Simulation summary

| crystal | system | theory | remark | mean ICOHP of the intact back bonds to O, W before the modification (lifted surface W bonded to 4 Cl of the added atoms) [eV] | mean ICOHP of the intact back bonds to O, W after the modification (lifted surface W bonded to 4 Cl of the added atoms) [eV] |
|---|---|---|---|---|---|
| W(110) precovered with 0.5 ML O in threefold hollow sites (2×1), with 14.2 Cl/nm² then adsorbed | 1.13 nm^2 surface supercell | r2SCAN+rVV10 | a rebuilt layer, which a real surface needn't reach; from a provisional projection | -2.79 | -2.30 |